Calculations on gaseous MoF5(hmds)⁻ (doublet, anion of: (bis(trimethylsilyl)amido)pentafluoromolybdenum) with ωB97X-D3(BJ) yield a largest F-Mo-N angle of 180 degrees.